Simulation summary

[DFT (PBEsol)] Ruddlesden-Popper phase Sr3Zr2O7, stress-free, space group Cmc21, the ideal Ruddlesden-Popper cell's axes a ≤ b (remark: not checked against measurements): average polar displacement of Zr along a = 0.020 Å, mean Zr polar displacement along the b axis = 0.020 Å, mean polar displacement Δ_Zr along c = 0.000 Å, formal-charge ionic polarization = 6.7 μC cm⁻²